crystal & symmetry & system & functional & remark & result \\
\hline
Co8Al & I4/mmm & - & r2SCAN & - & elongation of the equilibrium shape 1.03; flatness of the equilibrium shape 1; share of the equilibrium shape on its main form of face 43 %; mean surface energy of the equilibrium shape 2.332 J/m²; formation energy of a 5 nm particle 0.134 eV per atom; sphericity of the equilibrium shape 0.95 \\
CuO$_{48}$Si$_{23}$ & C2 & - & r2SCAN0 & the magnetic order is undecided & net moment 0.04 μB/atom \\
intermetallic LaCu$_5$Sn & Pnma & (101)-oriented surface & r2SCAN & - & work function 4.20 eV \\
Zr$_5$Sn$_3$O (zirconium tin oxide) & P6$_3$/mcm & - & r2SCAN & - & bulk modulus 130 GPa \\